We ran AM05 on BaNi<sub>4</sub>InO<sub>7</sub> (F-43m) (↑↑ spin arrangement) and found that its maximum local spin moment is 1.553 Bohr magnetons.
When CsCdTlP2 (C2/m) (on the lattice of CsCdInP2) is calculated with DFT (r2SCAN) (remark: doubtful), the CBM effective mass is 0.18 m_0.
When Rh<sub>7</sub>Zn (Fm-3m) is calculated with DFT-PBEsol, the modulus of rigidity (Hill average) is 139.8 GPa, the Young's modulus E in the Hill approximation is 357.7 GPa, the elastic modulus C<sub>11</sub> is 397.8 GPa, the elastic modulus C<sub>12</sub> is 206.4 GPa, the elastic modulus C<sub>44</sub> is 180.2 GPa and the polycrystalline Poisson's ratio ν (Hill average) is 0.279.
When NaAs<sub>4</sub>N<sub>3</sub>O<sub>6</sub> (P6/mmm) is calculated with rev-vdW-DF2, the median optical excitation energy is 6.711 eV and the m<sub>h</sub>* (harmonic average over directions) is 2.158 m_0.
We ran N12 on SiCl<sub>2</sub>F<sub>3</sub>I (Cmce) and found that its m<sub>h</sub>* (harmonic average over directions) is 1.523 m_0.
We ran DFT (r2SCAN) on V<sub>2</sub>MoZrN<sub>4</sub> (P-6m2) and found that its elastic modulus C<sub>33</sub> is 606.9 GPa, its elastic modulus C<sub>44</sub> is 188.2 GPa, its polycrystalline Poisson's ratio ν (Hill average) is 0.264, its v<sub>L</sub> (polycrystal) is 8.617 km/s, its polycrystalline transverse sound velocity is 4.881 km/s and its θ<sub>D</sub>^el is 752.5 K.
We ran MACE-MPA-0 (machine-learned potential) on Ni<sub>8</sub>Cd (I4/mmm) and found that its compression modulus is 172 GPa.
We ran PET-MAD-S 1.6 (machine-learned potential) on V2GaC (R-3m) and found that its lowest zone-centre optic mode frequency (negative when imaginary) is 133.8 cm^-1.
We ran hybrid DFT (HSE06) on CuMnO<sub>2</sub> (P-1) and found that its theoretical band-gap energy is 2.1 eV.
When Ti<sub>2</sub>Br<sub>5</sub>I (Amm2) is calculated with SOGGA (remark: doubtful: it includes the strain energy of another functional's geometry), the formation energy per atom is -1.3 eV/atom.
We ran DFT-PBEsol on TaNb3N4 (Pmm2) and found that its theoretical band-gap energy is 0.0 eV.
When Rh<sub>2</sub>Pd<sub>3</sub> (R-3m) (P = 6 GPa) is calculated with SG4, the theoretical band-gap energy is 0.0 eV.